Q: What does HSE06 give for a pair made of substitutional germanium on the gallium site and substitutional manganese on the gallium site in wurtzite gallium(III) nitride (charge +1, spin 2, about C1 symmetry, nucleus: Ga with 4 N at 1.94 to 1.97 Å, 3.18 Å from the atom with the most spin) (remark: the isotropic part lacks core polarization)?
A: The ⁶⁹Ga isotropic hyperfine coupling is 17.7 MHz and the axial hyperfine coupling constant b of ⁶⁹Ga (with A∥ = a + 2b) is 1.25 MHz.

Task: estimate the ωB97M-V/SMD//B3LYP-D4 result for the first intermediate in the aqueous oxidation of the In-As bond of In(OH)2(H2O)-AsH2 (a cluster model of InAs) by H2O2 with H3O⁺ (3 further explicit waters, etchant at 1 mol/L, its parts already together, multistep oxidation; at this point: with the bond whole and no new group other than water on the metal after the oxidant has split).
Answer: Wiberg bond order (WBO) of the indium–arsenic bond to the leaving group 0.49 and IAO charge q(As) of the leaving atom 0.76 e